Simulation summary

Crystal	Functional	Band offset VBM(CdCN2) − VBM(SrTiO3) [eV]	Band offset CBM(CdCN2) − CBM(SrTiO3) [eV]
CdCN2(01-12) [R-3m] on SrTiO3(100) [Pm-3m]	r2SCAN+rVV10 with HSE06 band edges	1.16	1.42